HfZrN2 (Pmmn); PBE+rVV10L (remark: doubtful: it includes the strain energy of another functional's geometry); energy difference ΔE with respect to the P-6m2 ordered configuration: -1.413 meV/atom